First-principles data

crystal & symmetry & case & functional & remark & result \\
\hline
LaInSe3 & P21/m & - & rev-vdW-DF2 & - & me* 0.80 m_e \\
ordered Rb₀.₅Na₀.₅LiSe & No. 99 & - & DFT-HSE06 & - & me* 0.29 m_e \\
AlTaB₄ & No. 191 & - & DFT-HSE06 & - & average volume per atom 8.8 A^3/atom \\
Hf2Mo & Cmcm & +2% uniaxial strain along [010] & DFT-r2SCAN & - & lowest ω_opt(Γ) (< 0 if imaginary) 75.46 cm⁻¹ \\
SnAg₂MgS₄ & No. 121 & - & TASK & - & me* 0.32 m_e \\
CaMg2Cd3 & P4/mmm & - & DFT-PBEsol & - & lowest ω_opt(Γ) (< 0 if imaginary) 65.73 cm⁻¹ \\
GePb₁₀C & No. 156 & - & r²SCAN+SOC & - & near-Fermi-level density of states (DOS, window half-width ≈ 0.4 eV) 0.294 states/eV per atom \\
MgHfRuAu & F-43m & - & BEEF-vdW & - & average volume per atom 17.5 A^3/atom \\
CaS₃ & No. 41 & - & DFT-r2SCAN & - & orientationally averaged effective hole mass (harmonic average) 0.692 m_e; maximum phonon frequency at Γ (simulation cell) 493.9 cm⁻¹ \\
SnZnAu₂SeTe₃ & No. 8 & - & DFT-HSE06 & - & enthalpy of formation -0.25 eV atom⁻¹ \\
ordered Ti₂Sn₀.₅Ge₀.₅AsTe₂ & No. 121 & at 6 GPa & rVV10 & - & near-Fermi-level density of states (DOS, window half-width ≈ 0.4 eV) 0.568 states/eV per atom \\
CuCo₂Ta & No. 123 & - & DFT-r2SCAN & - & ρ(300 K) 9.9 uOhm cm \\
GeSe & No. 166 & +1.2% shear deformation between [1-100] and [11-20] & rVV10 & - & energy difference ΔE with respect to the unstrained lattice 0.381 meV/atom; tangential stress 0.404 GPa \\
Cd₅HgS₂Te₄ & No. 156 & - & DFT-r2SCAN & - & enthalpy of formation -0.53 eV atom⁻¹ \\
WVO₅ & No. 38 & - & optB88-vdW & - & near-Fermi-level density of states (DOS, window half-width ≈ 0.2 eV) 0.345 states/eV per atom; electron spin polarization in an energy window around EF 79.95 %; maximum local spin moment 0.819 Bohr magnetons \\
InZnAsSe & No. 160 & - & DFT-PBEsol & without LO-TO splitting & highest optical phonon frequency at Γ 232 cm⁻¹ \\
Zr3Si & Pm-3n & - & DFT-HSE06 & - & average volume per atom 19.9 A^3/atom \\
VZr₅ & No. 12 & - & DFT (LDA) & - & average volume per atom 19.9 A^3/atom \\
Sr₂P₂O₇ & No. 12 & +2.25% shear deformation between [001] and [010] & r²SCAN+D4 & without LO-TO splitting & highest optical phonon frequency at Γ 1108 cm⁻¹ \\
ZrTaSi & P-62m & - & DFT-HSE06 & doubtful: it includes the strain energy of another functional's geometry & enthalpy of formation -0.74 eV atom⁻¹ \\
LaNiBi & F-43m & - & AM05 & - & compression modulus 79 GPa \\
PbRhTiLi & No. 216 & +1% strain along [001], no Poisson relaxation & DFT-r2SCAN & - & mean nearest-neighbour (NN) spacing 2.762 Å; min. Ti–1NN distance 2.762 Å; largest Ti–ligand distance in the first coordination shell 2.762 Å \\
Sn₃Si₆C & No. 44 & +2% equibiaxial strain in (001) & DFT-r2SCAN & - & average volume per atom 22.3 A^3/atom \\
TlGaSrS₄ & No. 125 & - & rMS-RPBEl & - & average volume per atom 26.3 A^3/atom \\
Mg₂K₃F₇ & No. 139 & - & DFT-r2SCAN & without LO-TO splitting & highest optical phonon frequency at Γ 491 cm⁻¹ \\
KTlPb2Cl6 & R3 & - & DD-RSH-CAM & - & calculated direct band gap 4.983 eV \\
CdLiP & No. 166 & - & DFT-r2SCAN & - & average κL at room temperature 2.940 W/mK; κ_lat ⊥ c at room temperature 3.348 W/mK; c-axis component of the lattice thermal conductivity tensor at room temperature 2.123 W/mK; Tr(κL)/3 at room temperature with zero isotopic mass variance 2.987 W/mK \\
Mo3Ru5 & P-6m2 & - & PET-OMAD-S (machine-learned potential) & - & enthalpy of formation 0.05 eV atom⁻¹ \\
Fe₂CaSi₂ & No. 69 & - & DFT-r2SCAN & - & average volume per atom 15.6 A^3/atom \\
YSr₂Ba & No. 123 & - & DFT-r2SCAN & - & near-Fermi-level density of states (DOS, window half-width ≈ 0.2 eV) 1.254 states/eV per atom; ⟨vF⟩ 1.906 10⁵ m/s; orientationally averaged unscreened plasma frequency 1.961 eV; bare in-plane plasma frequency ωp,ab 2.157 eV; unscreened plasma frequency along c 1.495 eV; orientation-averaged ρλ product 32.36 10⁻¹⁶ Ω m² \\
PtTe₂ & No. 164 & (0001) in-plane biaxial strain of -2.4%, no out-of-plane cell relaxation & DFT-r2SCAN & - & mean nearest-neighbour (NN) spacing 2.679 Å; min. Pt–1NN distance 2.679 Å; largest Pt–ligand distance in the first coordination shell 2.679 Å \\
In₂GaLaO₆ & No. 148 & - & optPBE-vdW & doubtful & orientationally averaged effective hole mass (harmonic average) 1.873 m_e \\